Calculated properties

Within GGA-PBEsol, a neutral Se-on-S antisite (site 2 of 2) in a sheet of Sb2SSeTe (20-atom cell, from the pure elements) is found to have a formation energy of 0.09 eV. H$_{\mathrm{i}}^{0}$ in La$_{2}$Rh$_{3}$Zn (R-3m, no. 166) (24-atom simulation cell, with respect to the elemental phases) was studied in PET-MAD-S 1.6 (machine-learned potential), where its formation energy equals -0.16 eV. Within GGA-PBEsol, v$_{\mathrm{C}}^{0}$ (site 2 of 3) in Si$_{6}$C$_{5}$Ge (C222, no. 21) (72-atom simulation cell, with respect to the elemental phases) is found to have a formation energy of 2.25 eV. Within PET-OMat-S (machine-learned potential), a neutral Mo vacancy in NbW6Mo (P4/mmm) (32-atom cell, from the pure elements) is found to have a formation energy of 3.71 eV. Within DFT-LDA, v$_{\mathrm{Fe}}^{0}$ in TiFeNiAl (F-43m, no. 216) (32-atom simulation cell, with respect to the elemental phases) (remark: doubtful: it includes the strain energy of another functional's geometry) is found to have a formation energy of 1.06 eV. V$_{\mathrm{Sr}}^{0}$ in Rb$_{2}$SrCaAs$_{2}$ (P-4m2, no. 115) (24-atom simulation cell, with respect to the elemental phases) was studied in r²SCAN+rVV10, where its formation energy equals 4.39 eV. Within r²SCAN+D3(BJ), Si$_{\mathrm{i}}^{0}$ in zinc silicon nitride (ZnSiN$_{2}$) (R3m, no. 160) (28-atom simulation cell, with respect to the elemental phases) (remark: doubtful: a label or description may not fit the structure that was computed) is found to have a formation energy of 3.44 eV. V$_{\mathrm{Ga}}^{0}$ in monocalcium gallate (CaGa$_{2}$O$_{4}$) (Fd-3m, no. 227) (28-atom simulation cell, with respect to the elemental phases) was studied in GGA-PBEsol, where its formation energy equals 8.96 eV. Ga$_{\mathrm{Pt}}^{0}$ (next to 2 Ga) in Sr$_{4}$Pt$_{3}$Ga (Pmm2, no. 25) (32-atom simulation cell, with respect to the elemental phases) was studied in PET-OMat-S (machine-learned potential), where its formation energy equals 1.20 eV. Ge$_{\mathrm{Sn}}^{0}$ in Sn$_{2}$Ge$_{3}$ (I4$_{1}$, no. 80) (in the tin-rich limit, using a cell of 30 atoms) was studied in TPSS (remark: doubtful: it includes the strain energy of another functional's geometry), where its formation energy equals -0.16 eV. Within TPSS, v$_{\mathrm{C}}^{0}$ in Ta$_{5}$CN$_{4}$ (P-6m2, no. 187) (40-atom simulation cell, with respect to the elemental phases) (remark: doubtful: it includes the strain energy of another functional's geometry) is found to have a formation energy of 2.32 eV. V$_{\mathrm{I}}^{0}$ (site 1 of 2) in KNa$_{2}$ScI$_{6}$ (R3, no. 146) (30-atom simulation cell, with respect to the elemental phases) was studied in r²SCAN, where its formation energy equals 2.94 eV. Within HSE, N$_{\mathrm{i}}^{0}$ in FePd$_{7}$ (Fm-3m, no. 225) (in the iron-rich limit, using a cell of 32 atoms) (remark: doubtful: it includes the strain energy of another functional's geometry) is found to have a formation energy of 2.14 eV. Within SOGGA, Sc$_{\mathrm{Sn}}^{0}$ (7-fold site) in Sc$_{2}$Ir$_{3}$Sn$_{2}$ (R3m, no. 160) (28-atom simulation cell, with respect to the elemental phases) (remark: doubtful: it includes the strain energy of another functional's geometry) is found to have a formation energy of -0.31 eV. A neutral In-on-Ir antisite (9-fold site) in Ir5In2Sn5 (I4mm) (36-atom cell, from the pure elements) was studied in HSE (remark: doubtful: it includes the strain energy of another functional's geometry), where its formation energy equals 2.32 eV. V$_{\mathrm{Nb}}^{0}$ (site 3 of 5) in Nb$_{14}$ZnSn (P4/mmm, no. 123) (32-atom simulation cell, with respect to the elemental phases) was studied in r²SCAN, where its formation energy equals 1.65 eV. A neutral Zr-on-Hf antisite in MgHfZr6 (P4/mmm) (32-atom cell, from the pure elements) was studied in GGA-PBEsol, where its formation energy equals 0.01 eV. V$_{\mathrm{Se}}^{0}$ (site 6 of 6) in a sheet of PdCo$_{2}$Ta$_{4}$Se$_{12}$ (38-atom simulation cell, with respect to the elemental phases) was studied in TM (remark: doubtful: it includes the strain energy of another functional's geometry), where its formation energy equals 2.53 eV. Within r²SCAN, a neutral Mo-on-Ni antisite in MoNi3 (P63/mmc) (24-atom cell, Ni-rich) is found to have a formation energy of 0.27 eV. A neutral Te-on-Cd antisite (site 7 of 7) in Cd7ZnSe5Te3 (P3m1) (48-atom cell, from the pure elements) was studied in MACE-MPA-0 (machine-learned potential), where its formation energy equals 2.29 eV. H$_{\mathrm{i}}^{0}$ in Li$_{2}$CaHfF$_{8}$ (I-4, no. 82) (24-atom simulation cell, with respect to the elemental phases) was studied in HSE, where its formation energy equals 2.85 eV. Within r²SCAN, O$_{\mathrm{i}}^{0}$ in MoRh$_{2}$Al (P4/mmm, no. 123) (32-atom simulation cell, with respect to the elemental phases) is found to have a formation energy of 0.70 eV. A neutral vanadium interstitial in Hf$_{3}$Zr$_{3}$VBi$_{2}$ (P31m, no. 157) (27-atom simulation cell, with respect to the elemental phases) was studied in r²SCAN, where its formation energy equals 2.72 eV. A neutral Nb vacancy in Nb4ZnSi (P4/mcc) (24-atom cell, from the pure elements) was studied in PET-OMAD-S (machine-learned potential), where its formation energy equals 2.85 eV.